| Formula | Case | Theory | Remark | Result |
|---|---|---|---|---|
| gaseous ZnCl(NC4H8) | name: chloro(pyrrolidino)zinc | G0W0@ωB97X-D3(BJ)//ωB97X-D3(BJ) | not checked against measurements | ionisation energy of occupied level 14, counted from the highest, degenerate levels grouped 19.2 eV; ionisation energy of occupied level 15, counted from the highest, degenerate levels grouped 19.4 eV; ionisation energy of occupied level 16, counted from the highest, degenerate levels grouped 23.2 eV; ionisation energy of occupied level 17, counted from the highest, degenerate levels grouped 23.8 eV; ionisation energy of occupied level 18, counted from the highest, degenerate levels grouped 24.4 eV; ionisation energy of occupied level 19, counted from the highest, degenerate levels grouped 27.8 eV |
| gaseous Sb(vinyl)3 | name: trivinylantimony | G0W0@ωB97X-D3(BJ)//ωB97X-D3(BJ) | not checked against measurements | ionisation energy of occupied level 14, counted from the highest, degenerate levels grouped 24.3 eV |
| gaseous GaCl2(Me-amd) | name: dichloro(N,N'-dimethylacetamidinato)gallium | G0W0@ωB97X-D3(BJ)//ωB97X-D3(BJ) | not checked against measurements | ionisation energy of occupied level 14, counted from the highest, degenerate levels grouped 16.4 eV; ionisation energy of occupied level 15, counted from the highest, degenerate levels grouped 17.1 eV; ionisation energy of occupied level 16, counted from the highest, degenerate levels grouped 17.3 eV; ionisation energy of occupied level 17, counted from the highest, degenerate levels grouped 18.3 eV; ionisation energy of occupied level 18, counted from the highest, degenerate levels grouped 21.9 eV; ionisation energy of occupied level 19, counted from the highest, degenerate levels grouped 23.7 eV |
| gaseous GaCl2(StBu) | name: (tert-butanethiolato)dichlorogallium | G0W0@ωB97X-D3(BJ)//ωB97X-D3(BJ) | not checked against measurements | ionisation energy of occupied level 14, counted from the highest, degenerate levels grouped 16.2 eV; ionisation energy of occupied level 15, counted from the highest, degenerate levels grouped 18.4 eV; ionisation energy of occupied level 16, counted from the highest, degenerate levels grouped 22.0 eV; ionisation energy of occupied level 17, counted from the highest, degenerate levels grouped 22.8 eV; ionisation energy of occupied level 18, counted from the highest, degenerate levels grouped 24.5 eV; ionisation energy of occupied level 19, counted from the highest, degenerate levels grouped 25.1 eV |
| gaseous Se(iPr)2 | name: diisopropylselenium | G0W0@ωB97X-D3(BJ)//ωB97X-D3(BJ) | not checked against measurements | ionisation energy of occupied level 14, counted from the highest, degenerate levels grouped 21.4 eV; ionisation energy of occupied level 15, counted from the highest, degenerate levels grouped 22.5 eV; ionisation energy of occupied level 16, counted from the highest, degenerate levels grouped 25.0 eV; ionisation energy of occupied level 17, counted from the highest, degenerate levels grouped 25.5 eV |
| gaseous TePhCl | name: chloro(phenyl)tellurium | G0W0@ωB97X-D3(BJ)//ωB97X-D3(BJ) | not checked against measurements | ionisation energy of occupied level 14, counted from the highest, degenerate levels grouped 18.9 eV; ionisation energy of occupied level 15, counted from the highest, degenerate levels grouped 20.0 eV; ionisation energy of occupied level 16, counted from the highest, degenerate levels grouped 20.3 eV; ionisation energy of occupied level 17, counted from the highest, degenerate levels grouped 23.9 eV; ionisation energy of occupied level 18, counted from the highest, degenerate levels grouped 24.8 eV; ionisation energy of occupied level 19, counted from the highest, degenerate levels grouped 26.7 eV |
| gaseous InMe2(StBu) | name: (tert-butanethiolato)dimethylindium | G0W0@ωB97X-D3(BJ)//ωB97X-D3(BJ) | not checked against measurements | ionisation energy of occupied level 14, counted from the highest, degenerate levels grouped 22.3 eV; ionisation energy of occupied level 15, counted from the highest, degenerate levels grouped 24.0 eV; ionisation energy of occupied level 16, counted from the highest, degenerate levels grouped 24.1 eV; ionisation energy of occupied level 17, counted from the highest, degenerate levels grouped 25.7 eV |
| gaseous AlH2(hmds) | name: (bis(trimethylsilyl)amido)dihydridoaluminium | G0W0@ωB97X-D3(BJ)//ωB97X-D3(BJ) | not checked against measurements | ionisation energy of occupied level 14, counted from the highest, degenerate levels grouped 15.6 eV; ionisation energy of occupied level 15, counted from the highest, degenerate levels grouped 16.4 eV; ionisation energy of occupied level 16, counted from the highest, degenerate levels grouped 22.0 eV; ionisation energy of occupied level 17, counted from the highest, degenerate levels grouped 22.6 eV; ionisation energy of occupied level 18, counted from the highest, degenerate levels grouped 22.9 eV; ionisation energy of occupied level 19, counted from the highest, degenerate levels grouped 24.9 eV |
| gaseous SnF(hmds) | name: (bis(trimethylsilyl)amido)fluorotin | G0W0@ωB97X-D3(BJ)//ωB97X-D3(BJ) | not checked against measurements | ionisation energy of occupied level 14, counted from the highest, degenerate levels grouped 14.7 eV; ionisation energy of occupied level 15, counted from the highest, degenerate levels grouped 15.0 eV; ionisation energy of occupied level 16, counted from the highest, degenerate levels grouped 16.1 eV; ionisation energy of occupied level 17, counted from the highest, degenerate levels grouped 16.3 eV; ionisation energy of occupied level 18, counted from the highest, degenerate levels grouped 21.9 eV; ionisation energy of occupied level 19, counted from the highest, degenerate levels grouped 22.3 eV |
| gaseous Se(NMe2)2 | name: bis(dimethylamido)selenium | G0W0@ωB97X-D3(BJ)//ωB97X-D3(BJ) | not checked against measurements | ionisation energy of occupied level 14, counted from the highest, degenerate levels grouped 20.4 eV; ionisation energy of occupied level 15, counted from the highest, degenerate levels grouped 22.7 eV; ionisation energy of occupied level 16, counted from the highest, degenerate levels grouped 23.0 eV; ionisation energy of occupied level 17, counted from the highest, degenerate levels grouped 27.6 eV; ionisation energy of occupied level 18, counted from the highest, degenerate levels grouped 28.3 eV |